With DFT-r2SCAN, we obtain for O on F's site in CaF2 [Fm-3m] (net spin 1 μB at charge +2 and 0 μB at charge +1) (remark: one charge would lose its carrier to a band; such values missed their lab check) an effective vibrational energy ħΩ of the charge +2 state along the +2/+1 configuration coordinate of 27 meV, a relaxation energy in charge state +1, from the equilibrium geometry of charge state +2 of 2.29 eV, a S (q = +1, from the q = +2 geometry) of 68, an effective vibrational energy ħΩ of the charge +1 state along the +2/+1 configuration coordinate of 30 meV and a photoluminescence linewidth at 0 K for recombination of a conduction-band electron with the defect in charge state +2 of 0.74 eV.
Calculations on the Sc_Hf defect in o-hafnia [Pca21, orthorhombic] (μ_tot(q = 0) = 1 μB, μ_tot(q = -1) = 0 μB) with DFT-r2SCAN (remark: the same atoms are lower as another defect; such values missed their lab check) yield an effective vibrational energy ħΩ of the charge 0 state along the 0/-1 configuration coordinate of 23 meV, a relaxation energy in charge state -1, from the equilibrium geometry of charge state 0 of 0.93 eV, a S (q = -1, from the q = 0 geometry) of 23, an effective vibrational energy ħΩ of the charge -1 state along the 0/-1 configuration coordinate of 33 meV and a photoluminescence linewidth at 0 K for recombination of a conduction-band electron with the defect in charge state 0 of 0.53 eV.
Calculations on the O_i–N_Ge pair in diamond-cubic germanium [Fd-3m, cubic] (μ_tot(q = 0) = 1 μB, μ_tot(q = -1) = 0 μB) with DFT-r2SCAN (remark: such values missed their lab check) yield an effective vibrational energy ħΩ of the charge 0 state along the 0/-1 configuration coordinate of 15 meV, a relaxation energy in charge state -1, from the equilibrium geometry of charge state 0 of 0.23 eV, a S (q = -1, from the q = 0 geometry) of 16 and an effective vibrational energy ħΩ of the charge -1 state along the 0/-1 configuration coordinate of 14 meV.
With DFT-r2SCAN, we obtain for the H_i–F_O pair in alpha-quartz silica (μ_tot(q = +1) = 1 μB, μ_tot(q = 0) = 0 μB) (remark: one charge is never the lowest (negative U); one vibration describes it poorly; such values missed their lab check) an effective vibrational energy ħΩ of the charge +1 state along the +1/0 configuration coordinate of 43 meV, a S (q = 0, from the q = +1 geometry) of 80, an effective vibrational energy ħΩ of the charge 0 state along the +1/0 configuration coordinate of 45 meV and a photoluminescence linewidth at 0 K for recombination of a conduction-band electron with the defect in charge state +1 of 0.67 eV.